methylated a-SiO2 slab modeling SiOCH, bearing 2.8 Si-CH3 groups and 1.4 OH groups per nm², reaction [C7H5O2]* + Ru(EtCp)2 → EtCp* + [C7H5O2]Ru(EtCp) (Ru(EtCp)2 = bis(ethylcyclopentadienyl)ruthenium) at a full inhibitor layer of benzoic acid (bound by PhCOOH + OH* → C7H5O2* + H2O; 0.7 per nm²), 1.45 nm² cell, gas at 10 Pa by transition-state theory on HSE06-D3(BJ)//r²SCAN+rVV10 (remark: not checked against measurements; a higher saddle may lie on the way; from a constrained structure, not a true saddle; one patch of a glass that a learned potential made; the slab may have a lower form; with estimated vibrations) -> log10(k/s⁻¹) from the adsorbed state at 250 °C -27.8